Q: What does DFT-HSE06 give for arsenic on the indium site near the HfO$_{2}$/InAs(001) interface (In-terminated InAs) (6.7 Å into the InAs from interface 2, the lower cation-terminated (001) face of InAs against HfO2, at a site bonded to 4 As) (remark: one site in one model; shallow levels aren't counted)?
A: The q (E$_{VBM}$ ≤ E$_{F}$ ≤ E$_{CBM}$, InAs) is 2 e.

Task: estimate the HISS result for an In dangling bond (backed by two As and two O) with added Cl near the interface of Al2O3 on In-terminated InAs(001) (1.0 Å into the InAs from interface 1, the upper cation-terminated (001) face of InAs against Al2O3) (remark: one site in one model; shallow levels aren't counted; a lower structure may be missing; the passivant also bonds to other atoms; includes a wider rearrangement of the stack).
Answer: q (E$_{VBM}$ ≤ E$_{F}$ ≤ E$_{CBM}$, InAs) 0.00 e